Calculated properties

Q: What does rSCAN give for GaBN2 (Aem2)?
A: The electron effective mass m* is 0.52 mₑ.

Q: What does HSE give for CoSeS (Pmn2₁) (FM) (remark: doubtful: it includes the strain energy of another functional's geometry)?
A: The formation energy per atom is -0.3 eV atom⁻¹.

Q: What does PET-OMat-S (machine-learned potential) give for PtNi3 (I4/mmm)?
A: The K0 is 207 GPa.

Task: estimate the PBEsol+DMFT result for NdCuCoP2 (I-4m2).
Answer: maximum dynamically screened moment of a d shell in the paramagnetic state 0.183 μ_B, largest equal-time local magnetic moment of any d shell 1.359 μ_B and quasiparticle mass enhancement 1/Z 1.243

Task: estimate the PET-OMat-S (machine-learned potential) result for Pt5PdGe3 (Amm2).
Answer: K0 172 GPa

Q: What does GGA-PBEsol give for Pt₇LiCu₄ (Pmm2) (lattice parameters set to Ni₇LiCu₄ values)?
A: The density of states within about 0.4 eV of the Fermi energy is 0.508 states/eV per atom.

Q: What does PET-OMat-S (machine-learned potential) give for RuCoPtAl (F4̄3m)?
A: The C11 is 165.5 GPa, the C12 is 202.4 GPa and the C44 is 88.05 GPa.

Q: What does r²SCAN give for Zr₂Rh₄NiPd (Cmmm)?
A: The formation energy per atom is -0.7 eV atom⁻¹.

Task: estimate the optPBE-vdW result for CdMnO₃ (I4/mcm) (remark: not the ground state).
Answer: volume 11 A^3/atom

Q: What does HSE give for Na₂UF₈ (I4/mmm) (+1.2% isotropic strain within the (001) plane)?
A: The lattice strain Δd/d0 of the (001) planes is -0.479 %.

Task: estimate the HSE result for TaAu₂ (P6/mmm).
Answer: theoretical Eg 0.0 eV

Q: What does HSE give for Tl₂Pd₃Se₄ (Fmmm) (lattice parameters set to Tl₂Ni₃Se₄ values)?
A: The density of states within about 0.2 eV of the Fermi energy is 0.034 states/eV per atom.

Q: What does r²SCAN give for ZnCdTe2 (P-4m2)?
A: The volume is 32 A^3/atom.

Task: estimate the PET-OMat-S (machine-learned potential) result for MgHfTe₂ (P6₃/mmc).
Answer: formation energy per atom -0.7 eV atom⁻¹

Q: What does r²SCAN give for Ga₄Al₃N₃As₄ (Imm2) (+3% isotropic strain within the (010) plane)?
A: The lattice constant a is 3.778 Å, the length of lattice vector b is 3.614 Å, the unit cell dimension c is 36.28 Å, the ρ is 4.703 g/cc, the mean distance to the closest neighbouring atom is 2.211 Å and the minimum distance from Ga to its nearest neighbors is 2.042 Å.

Q: What does PET-OMat-S (machine-learned potential) give for HfTi₂Pt₄Sb₄ (Aem2)?
A: The K0 is 114 GPa.

Task: estimate the OFR2 result for scandium monoantimonide (P6₃/mmc).
Answer: density of states within about 0.2 eV of the Fermi energy 0.204 states/eV per atom and mean carrier speed at the Fermi energy 4.860 10⁵ m/s

Q: What does optB86b-vdW give for TiVSTe₃ (P3m1) (lattice parameters set to TiTaSTe₃ values)?
A: The total magnetic moment per atom is 0.2 μB per atom.

Task: estimate the GGA-PBEsol result for Co₂Pt (P3̄m1).
Answer: ρ 14.10 g/cc, mean distance to the closest neighbouring atom 2.470 Å, lattice constant a 2.614 Å, unit cell dimension c 6.227 Å and ⟨dNN⟩ (Co site, 12-fold coordination) 2.570 Å

Task: estimate the MACE-MPA-0 (machine-learned potential) result for Sc₂TaNbO₈ (Pnc2) (at a pressure of 12 GPa).
Answer: volume 11 A^3/atom

Q: What does GGA-PBEsol give for Sr₂ZnNSb (P2₁/m)?
A: The mh* (harmonic average over directions) is 0.180 mₑ.

Task: estimate the PET-OMat-S (machine-learned potential) result for SnSi₂ (Fm3̄m).
Answer: formation energy per atom 0.7 eV atom⁻¹

Task: estimate the DFT-LDA result for Bi3SbS3 (P21/m).
Answer: electron effective mass m* 0.14 mₑ

Q: What does r2SCAN+rVV10 give for MAX-phase V₂GaC?
A: The theoretical Eg is 0.0 eV.

Q: What does GGA-PBEsol give for ScCu₂O₄ (I4₁/a)?
A: The total magnetic moment per atom is 0.1 μB per atom.

Q: What does HSE give for BaSrTiRuO₆ (F4̄3m) (+1.5% axial strain in the [111] direction)?
A: The total magnetic moment per atom is 0.2 μB per atom.

Task: estimate the HSE result for BiTlSeTe (P6̄m2).
Answer: theoretical direct band gap 1.030 eV, Hill-averaged shear modulus GH 17.57 GPa, Young's modulus (Voigt–Reuss–Hill average) 45.13 GPa, C11 58.79 GPa, C12 25.18 GPa and C13 23.54 GPa

Task: estimate the HSE result for cadmium carbodiimide (R3̄m) (-1.6% isotropic strain within the (0001) plane).
Answer: electron effective mass m* 0.66 mₑ

Task: estimate the HSEsol result for ordered Cd₀.₅Hg₀.₅S (P2₁/m).
Answer: electron effective mass m* 0.20 mₑ

Task: estimate the MACE-MPA-0 (machine-learned potential) result for Cd₂SnS₃ (C2/c).
Answer: transverse elastic wave velocity in the polycrystal 2.150 km s⁻¹ and θD from elastic constants 254.8 K

Q: What does PET-OMat-S (machine-learned potential) give for VIr₂Co (Pmmn)?
A: The volume is 13 A^3/atom.

Q: What does r²SCAN give for InTa₃Bi₅ (P6/mmm)?
A: The lattice constant a is 5.821 Å, the unit cell dimension c is 8.992 Å, the ρ is 10.72 g/cc, the mean distance to the closest neighbouring atom is 3.066 Å, the minimum distance from Bi to its nearest neighbors is 2.910 Å and the longest center-to-vertex distance in the Bi coordination polyhedron is 3.361 Å.